Calculations on In3Au2Sb3P2 (C2/m) with TM (remark: doubtful: it includes the strain energy of another functional's geometry) yield an E_form of 0.05 eV/atom.

With PET-OMat-S (machine-learned potential), we obtain for Mg3Hf2ZrN6 (C2/m) an E_form of -1.50 eV/atom.

Calculations on Sc3BiTe2 (Immm) with PET-OMat-S (machine-learned potential) yield an E_form of -0.95 eV/atom.

With MACE-MPA-0 (machine-learned potential), we obtain for Bi2LaAlO6 (R3) an E_form of -2.26 eV/atom.